[HSE06 (relaxed in HSE06)] one F atom replacing one O atom in a-InGaZnO4 cooled at a rate of 3 K ps⁻¹, O site coordinated by two Zn (2.02, 2.10 Å) and two In (2.07, 2.12 Å) in the pristine host (remark: a learned potential made the glass; not checked against measurements; one site in one model; the ion has left its site, so it's more like an interstitial near a neutral vacancy): (+/−) defect level below the bottom of the conduction band = -0.68 eV
[hybrid DFT (HSE06)] interstitial H in a non-crystalline In-Ga-Zn mixed oxide (In:Ga:Zn = 2:1:2 by moles of metal), 161-atom supercell, sample 5 (remark: a learned potential made the glass; not checked against measurements; the RPA puts such levels lower in energy): energy below the CB edge at which the formation energies of the most stable +1 site and the most stable -1 site cross (hydride only for charge -1) = -0.97 eV